Simulation summary

Au₅Ag₄Bi [#156] by LDA+SOC (remark: doubtful: it includes the strain energy of another functional's geometry) → heat of formation 0.2 eV per atom
Ca2Co2CuO5 [Amm2], +2% biaxial strain in the (001) plane, other dimensions held by GGA-PBEsol (remark: doubtful) → density of states within about 0.2 eV of the Fermi energy 0.722 states/eV per atom, spin polarization near E_F -60.43 %
Nb2SeS [Pmm2], Pmm2 order with 50% unlike pairs by r2SCAN meta-GGA → mean atomic volume 17 A^3/atom
TiPt₂S₂Se₄ [#164] by LAK → density of states within about 0.2 eV of the Fermi energy 0.249 states/eV per atom
C₇H₃AtN₄ [#4], at a pressure of 1.5 GPa by rVV10 → mean atomic volume 12 A^3/atom
ordered Ga₀.₆₂₅Al₀.₃₇₅P [#38], -2% [001] uniaxial strain by GGA-PBEsol → strain energy 2.339 meV atom⁻¹, axial stress under uniaxial loading (tensile positive) -1.757 GPa
ordered Ba₀.₅Sr₀.₅O [#187], -1% [112̄0] uniaxial strain by AM05 → mean atomic volume 18 A^3/atom
Si3As4 [P-43m] by r2SCAN meta-GGA → heat of formation -0.1 eV per atom
SrNiPdInSi [#28] by DFT-LDA → density of states within about 0.4 eV of the Fermi energy 0.580 states/eV per atom
MnS₆F₂ [#12], AFM, alternating (110) planes by r²SCAN+rVV10 → largest on-site spin moment 4.552 μ_B, E − E_FM (FM-initialized reference) -22.18 meV per Mn atom
Li₃N (lithium nitride) [#191], +1% equibiaxial strain in (0001) by HSE06 hybrid DFT → calculated band gap E_g 2.0 eV [measured: unstrained Li3N (P6/mmm): band gap 2.2 eV (300 K)]
ScIn₂Al₂N₅ [#160], R3m site ordering, fraction of unlike pairs = 40% by GGA-PBEsol → energy measured from that of the R3m ordering with an unlike-pair fraction of 20% -8.579 meV atom⁻¹
LaZnGa [Imm2] by r2SCAN meta-GGA → mean atomic volume 23 A^3/atom
VPt₃ [#139], constrained to the VAg₃ lattice by DFT-LDA → orbital magnetic moment μ_L of the most magnetic species 0.055 μ_B
YScGe₂O₇ [#5] by MACE-MPA-0+D3(BJ) (machine-learned potential) → lowest zone-center optical phonon frequency (negative if imaginary) 86.34 cm⁻¹
NiPt₆In [#123], -1% equibiaxial strain in (100) by MGGAC → density of states within about 0.2 eV of the Fermi energy 1.146 states/eV per atom
Ga₂SnSi₃O₁₁ [#1] by MACE-MPA-0+D3(BJ) (machine-learned potential) → mean atomic volume 14 A^3/atom
ScNbMn₂ [#123] by PBEsol+SOC → magnetization M 0.3 μB per atom
Pt₅Ni₃ [#166] by EAM (force field) (remark: without LO-TO splitting) → top zone-centre optical mode 228 cm⁻¹
InTe (indium monotelluride) [#12] by PBEsol+D3(BJ) → average electron effective mass 0.10 m_e [measured: InTe (tetragonal, I4/mcm): electron mass 0.09 m_e]
CaPdGa [P21/c], +2% biaxial strain in the (100) plane by PET-OMat-S (machine-learned potential) → strain energy 3.382 meV atom⁻¹, direction-averaged in-plane stress σ_ip (positive for tension) 1.216 GPa
FeCo4Ni8 [C2/m], at 6 GPa by GGA-PBEsol → magnetization M 1.1 μB per atom
HfZr₂SnTe₈ [#10] by rVV10 → mean atomic volume 32 A^3/atom
RhSn₂ [#64], -1% [100] uniaxial strain by r2SCAN meta-GGA → longest Rh bond length in the first coordination shell 2.887 Å, mean transverse strain ε_trans 0.283 %